First-principles data

crystal, space group, theory, DOS at the Fermi level [per eV per atom]
barium rhodium oxide Ba₂Rh₃O₉, "I23, no. 197", DFT (r2SCAN), 0.40